According to rev-vdW-DF2//r2SCAN+rVV10, the reaction SiH3Cl(g) → SiH3* + Cl* (dissociative adsorption; the two halves go to facing atoms of two dimer rows) at whichever two nearby dimer atoms give the lowest path (bare Si and bare Si) on adsorbate-free Si(001)-(2×1) (2.36 nm² surface cell) (remark: not checked against measurements) has an adsorption energy before reaction (negative if bound) of -0.53 eV.

At the HSE06-D3(BJ)//r2SCAN+rVV10 level, the ligand transfer O* + SOBr2 → O-SOBr* + Br*, which hands Br to a top Si atom (originally bonded to 4 O) on a-SiO2 with 1.4 free OH/nm² (1.45 nm² surface cell) (remark: not checked against measurements; one patch of a glass that a learned potential made; the site is in a strained three-membered ring; the surface is metastable, as it has a lower form) shows an adsorption energy before reaction (negative if bound) of -0.92 eV and a reaction energy with the separated reactants as the zero of energy of -1.22 eV.

According to HSE06-D3(BJ)//r2SCAN+rVV10 with a ωB97M-V cluster correction, the etch step (*Ge)(*GeH)2Ge(OH) + HF(g) → (*GeH)2GeF(OH) + *GeH (HF breaking the Ge-Ge back bond) on (110) surface of germanium with every outermost atom terminated by a single hydrogen atom (1.36 nm² surface cell) (remark: not checked against measurements) has a reactant adsorption energy (negative if bound) of -0.51 eV and a product energy minus the sum of the isolated reactant energies of -0.01 eV.

According to r2SCAN+rVV10, the reaction O-H* + SiH3Me → O-SiH2Me* + H2 (first ligand exchange) on α-Al2O3(0001) bearing 15.3 bridging OH per nm² (hydroxylated) (1.37 nm² supercell) (remark: not checked against measurements) has a reactant adsorption energy (negative if bound) of -0.38 eV, a reaction energy from separated reactants to separated products of -0.81 eV, a ΔE_rxn (separated reactants → separated products, best site found) of -1.08 eV, a ΔE_rxn from separated reactants to products still adsorbed on the surface of -0.91 eV and a volatile by-product desorption energy of 0.10 eV.